Simulation summary

compound & case & theory & remark & result \\
\hline
*CH3CH2I → *CH2CH2I + *H over Ni(111) & - & optB88-vdW//rev-vdW-DF2 & the same calculation in rev-vdW-DF2 missed its lab check; further bonds break past the saddle & activation barrier from the adsorbed reactant 0.99 eV; energy of the transition state relative to the gas-phase reactant -0.12 eV \\
the reaction SiIOCH3* → SiOCH3* + I* on Si-terminated NbSi2(10-12) & - & rev-vdW-DF2 & this method missed its lab check; the surface itself rearranges & activation barrier from the adsorbed reactant 0.13 eV \\
reaction Ta(N(CH3)2)3(NH2)* → Ta(N(CH3)2)3(NH)* + H* on N-terminated ε-TaN(10-11) & - & RPBE//rev-vdW-DF2 & - & activation barrier from the adsorbed reactant 0.84 eV \\
reaction Al(CH3)3* → Al(CH3)2* + CH3* on Al-terminated RuAl(100) precovered with 2.5 acac per nm² & 1.61 nm² cell, acac: acetylacetonate & optB88-vdW//rev-vdW-DF2 & the same calculation in rev-vdW-DF2 missed its lab check on clean surfaces' barriers & activation barrier from the adsorbed reactant 1.56 eV; energy of the transition state relative to the gas-phase reactant -0.15 eV \\
reaction Ru(Cp)* → Ru* + (Cp)* on Ru(0001) & - & optB88-vdW//rev-vdW-DF2 & the same calculation in rev-vdW-DF2 missed its lab check; DFT didn't follow the whole path & activation barrier from the adsorbed reactant 0.97 eV \\
the reaction Ni(CH3CH(CH2)CH3)Cl* → NiCl* + CH3CH(CH2)CH3* on Al/Ni-terminated NiAl(110) & - & r²SCAN+rVV10//rev-vdW-DF2 & the same calculation in rev-vdW-DF2 missed its lab check & activation barrier from the adsorbed reactant 0.68 eV \\
*BHF → *BH + *F over Ir(211) & - & optB88-vdW//rev-vdW-DF2 & the same calculation in rev-vdW-DF2 missed its lab check & activation barrier from the adsorbed reactant 0.89 eV \\
the reaction SiF2CH3* → SiFCH3* + F* on Si-terminated CoSi2(111) & - & optB88-vdW//rev-vdW-DF2 & the same calculation in rev-vdW-DF2 missed its lab check & activation barrier from the adsorbed reactant 0.50 eV \\
the reaction CH2CCHC(CH2)O* → CH2CCHCCH2* + O* on Mo(111) & - & optB88-vdW//rev-vdW-DF2 & the same calculation in rev-vdW-DF2 missed its lab check & activation barrier from the adsorbed reactant 0.92 eV \\
reaction cyclo[C(CHCH2)CCHCHCH]* → cyclo[C(CH)CCHCHCH]* + CH2* on Si-terminated IrSi(011) (axes b < a < c) & - & rev-vdW-DF2 & this method missed its lab check & activation barrier from the adsorbed reactant 1.42 eV \\
reaction AlH(N(CH3)2)2* → AlH(N(CH3)2)* + N(CH3)2* on Al-terminated Al3Ta(110) & - & rev-vdW-DF2 & this method missed its lab check & activation barrier from the adsorbed reactant 1.05 eV; energy of the transition state relative to the gas-phase reactant -1.99 eV \\
*CHCHCHCHCHC → *CCHCHCHCHC + *H over Rh(111) & - & rev-vdW-DF2 & this method missed its lab check & activation barrier from the adsorbed reactant 0.36 eV \\
cleavage of the bond to I in SiI3N(C(CH3)(NCH(CH3)2))(CH(CH3)2)* yielding SiI2N(C(CH3)(NCH(CH3)2))(CH(CH3)2)* and one I adatom on the Ni-terminated δ-Ni2Si(100) slab (bulk axes b < a < c) & - & r²SCAN+rVV10//rev-vdW-DF2 & the same calculation in rev-vdW-DF2 missed its lab check; a lower, chelated state may have been missed; further bonds break past the saddle & activation barrier from the adsorbed reactant 0.15 eV \\
the reaction PH3* → PH2* + H* on Al-terminated θ-CuAl2(001) & - & RPBE//rev-vdW-DF2 & - & activation barrier from the adsorbed reactant 0.61 eV; energy of the transition state relative to the gas-phase reactant 0.44 eV \\
reaction Mo((CH3)3CN)* → Mo(CH3C(CH2)(CH3)N)* + H* on Si-terminated hexagonal MoSi2(10-11) & - & optB88-vdW//rev-vdW-DF2 & the same calculation in rev-vdW-DF2 missed its lab check & activation barrier from the adsorbed reactant 1.76 eV \\
decomposition of adsorbed Al(CH3)Cl to adsorbed AlCl and adsorbed CH3 on Al/Rh-terminated RhAl(110) & - & RPBE//rev-vdW-DF2 & - & activation barrier from the adsorbed reactant 0.50 eV \\
decomposition of adsorbed Al(N(CH3)2)3Cl to adsorbed Al(N(CH3)2)3 and adsorbed Cl on CoAl(110) terminated by both Al and Co & - & RPBE//rev-vdW-DF2 & - & activation barrier from the adsorbed reactant 0.22 eV \\
the reaction SiClOCH(CH2N(CH3)2)(CH3)* → dmap* + SiCl* on Ni/Si-terminated NiSi(111) & dmap: 1-dimethylamino-2-propoxide & rev-vdW-DF2 & this method missed its lab check; the saddle has no imaginary mode on a rigid slab; the barrier may be too low, as DFT didn't follow the whole path & activation barrier from the adsorbed reactant 0.24 eV \\
reaction Ti(CH3)(Cp)* → Ti(Cp)* + CH3* on Si-terminated C54-TiSi2(111) & - & r²SCAN+rVV10//rev-vdW-DF2 & the same calculation in rev-vdW-DF2 missed its lab check & activation barrier from the adsorbed reactant 0.14 eV \\
bond cleavage in Mo(NH2)Cl* yielding Mo(NH2)* and Cl* on the Mo/N-terminated (001) facet of β-phase Mo2N & - & rev-vdW-DF2 & this method missed its lab check; the program warned about an electronic state & activation barrier from the adsorbed reactant 0.73 eV \\
CH3NH2(ads) → CH3(ads) + NH2(ads) on Mo3Si(110) with Si termination & - & RPBE//rev-vdW-DF2 & - & activation barrier from the adsorbed reactant 2.19 eV; energy of the transition state relative to the gas-phase reactant 1.57 eV \\
the reaction SiCl4* → SiCl3* + Cl* on Cu(111) & - & rev-vdW-DF2 & this method missed its lab check & activation barrier from the adsorbed reactant 0.79 eV; energy of the transition state relative to the gas-phase reactant 0.41 eV \\
decomposition of adsorbed Si3H8 to adsorbed SiH3SiH2SiH2 and adsorbed H on silicon-terminated TiSi(210) (indexed with b < c < a) & - & RPBE//rev-vdW-DF2 & an adsorbate has partly split; it probably has a faster way to split & activation barrier from the adsorbed reactant 0.27 eV \\
*AlH3 → *AlH2 + *H over W(110) & - & optB88-vdW//rev-vdW-DF2 & the same calculation in rev-vdW-DF2 missed its lab check & activation barrier from the adsorbed reactant 0.05 eV; energy of the transition state relative to the gas-phase reactant -3.31 eV \\
the reaction Rh(PF3)3* → Rh(PF3)2* + PF3* on Si-terminated MnP-type RhSi(011) (axes b < a < c) & - & r²SCAN+rVV10//rev-vdW-DF2 & the same calculation in rev-vdW-DF2 missed its lab check & activation barrier from the adsorbed reactant 0.75 eV \\
reaction Ru(Me-amd)(CO)2* → Ru(Me-amd)(CO)* + CO* on Ru/Si-terminated CsCl-type RuSi(110) & Me-amd: N,N'-dimethylacetamidinate & rev-vdW-DF2 & this method missed its lab check & activation barrier from the adsorbed reactant 0.82 eV \\
elementary step C2H4_ads → 2 CH2_ads at the Si-terminated tetragonal WSi2(112) surface & - & optB88-vdW//rev-vdW-DF2 & the same calculation in rev-vdW-DF2 missed its lab check & activation barrier from the adsorbed reactant 1.71 eV; energy of the transition state relative to the gas-phase reactant 0.35 eV \\
the reaction CNH* → NH* + C* on Si-terminated PtSi(011) (axes b < a < c) & - & optB88-vdW//rev-vdW-DF2 & the same calculation in rev-vdW-DF2 missed its lab check; the surface itself rearranges & activation barrier from the adsorbed reactant 2.18 eV \\
H atom transfer from adsorbed SiHBr3 to the Si-terminated TaSi2(10-12) surface, leaving SiBr3* & - & optB88-vdW//rev-vdW-DF2 & the same calculation in rev-vdW-DF2 missed its lab check; the saddle is mainly another motion than the bond's breaking & activation barrier from the adsorbed reactant 0.14 eV; energy of the transition state relative to the gas-phase reactant -0.48 eV \\
dissociation of adsorbed CH3CHC into adsorbed CH2CHC and H on the Co/Si-terminated CoSi(100) surface & - & r²SCAN+rVV10//rev-vdW-DF2 & the same calculation in rev-vdW-DF2 missed its lab check; the slab's lower magnetic state isn't used & activation barrier from the adsorbed reactant 0.52 eV \\
reaction Ti(CH3C(CH2)CH3)CpCl2* → TiCpCl2* + CH3C(CH2)CH3* on Al-terminated Al3Ti(110) & - & optB88-vdW//rev-vdW-DF2 & the same calculation in rev-vdW-DF2 missed its lab check; the barrier may be far too high, as the path may not begin at the reactant's lowest pose & activation barrier from the adsorbed reactant 0.37 eV \\
dissociation of adsorbed CHNH into adsorbed CNH and H on the Hf/N-terminated HfN(100) surface & - & r²SCAN+rVV10//rev-vdW-DF2 & the same calculation in rev-vdW-DF2 missed its lab check; the program warned about an electronic state & activation barrier from the adsorbed reactant 1.04 eV \\